compound; space group; system; functional; remark; surface energy γ [J m-2]
protactinium arsenide Pa3As4; I-43d; (310) face; r²SCAN; -; 1.22
VO; Pmmn; (010) surface; r²SCAN; -; 1.41
LuGaF6; R-3; (11-20) surface; r²SCAN; -; 0.86
hexagonal CaAl2O4; -; (0001) face; r²SCAN; -; 1.49
magnesium cobalt germanide Mg4Co7Ge; Amm2; (101) face; r²SCAN; -; 1.66
magnesium gallium aluminum oxide MgGaAlO4; Imma; (121) face; r²SCAN; may be polar; 1.83
potassium iridium boride KIr2B2; I4/mmm; (001) face; r2SCAN+rVV10; -; 0.59
MgAuW3N5; R3m; (0001) surface; r²SCAN; -; 1.56
Al3O4(OH); C2; (100) face; r²SCAN; -; 1.93
Nb2VAl intermetallic; Fm-3m; (310) face; r2SCAN+rVV10; -; 2.38
thallium scandium sulfide TlScS2; P63/mmc; (0001) face; r²SCAN; -; 0.17
MgCd2BeS4; I-4; (001) surface; r2SCAN+rVV10; -; 0.91